Calculated properties

Compound & Case & Functional & Remark & Segregation energy from a substitutional site in bulk WSi2 (negative if bound) (most stable site) [eV] \\
\hline
Al substitution for Si at the (114)[1-10] symmetric tilt GB in C11b-type WSi2 & 1 solute atom per 0.82 nm² & RPBE & not checked against measurements & 0.07 \\